Simulation summary

NiAg$_{8}$ (space group I4/mmm, #139), +2.25% shear strain between [001] and [100]; PET-OMat-S (machine-learned potential); E$_{strained}$ − E$_{unstrained}$ 1.036 meV per atom; shearing stress (τ) 0.877 GPa